SmBS$_3$ (space group Pna2$_1$, no. 33) was studied in DFT-r2SCAN, where its highest phonon frequency ω$_{max}$ equals 897 cm^-1, its zone-center wavenumber ν$_{LO}$ of the highest longitudinal mode equals 897 cm^-1, its average phonon wavenumber equals 298 cm^-1, its equivalent Debye temperature for the first phonon frequency moment equals 572 K, its maximum phonon gap width Δω$_{max}$ equals 347 cm^-1 and its phonon zero-point energy E$_{ZP}$ equals 55.4 meV/atom.

Co$_8$Ir (space group I4/mmm, no. 139) was studied in DFT-r2SCAN, where its one-dimensional rms displacement of Co atoms at 298 K equals 0.067 Å and its one-dimensional rms displacement of Ir atoms at 298 K equals 0.060 Å.

HfZrGe$_2$O$_8$ (space group I$\bar{4}$m2, no. 119) (at 300 K) was studied in DFT-r2SCAN, where its cutoff frequency for 50% of the phonon heat transport in 100 nm grains equals 100 cm^-1 and its cutoff frequency for 90% of the phonon heat transport in 100 nm grains equals 274 cm^-1.

Cs$_2$LiVS$_4$ (space group Fddd, no. 70) (at 300 K) was studied in r2SCAN+rVV10, where its median group speed of heat-carrying modes in the direction of poorest heat conduction equals 1.1 km/s and its median relaxation time of heat-carrying phonons along the lowest-κ direction equals 5.8 ps.

Within DFT-r2SCAN, Ag$_3$GeSe$_2$S$_2$ (space group C2, no. 5) is found to have a one-dimensional rms displacement of Ag atoms at 0 K of 0.055 Å, a one-dimensional rms displacement of Ge atoms at 0 K of 0.045 Å, a one-dimensional rms displacement of Se atoms at 0 K of 0.048 Å and a one-dimensional rms displacement of S atoms at 0 K of 0.057 Å.

MgCo$_6$Ge$_6$ (space group P6/mmm, no. 191) was studied in DFT-r2SCAN (remark: has imaginary modes), where its minimum phonon frequency (negative if imaginary) equals -101 cm^-1 and its highest phonon frequency ω$_{max}$ equals 372 cm^-1.

YCuS2 (space group Pnma) was studied in DFT-r2SCAN, where its pressure coefficient dω/dp of the highest optical phonon equals 7.0 cm-1/GPa, its γ$_i$ of the highest-frequency mode equals 1.43, its lowest mode Grüneisen constant from 50 cm-1 upwards equals -0.3 and its K equals 77 GPa.

Within DFT-r2SCAN, fergusonite neodymium niobate is found to have a mean force-constant self-term for Nd of 214 N/m, a mean force-constant self-term for Nb of 616 N/m and a mean force-constant self-term for O of 213 N/m.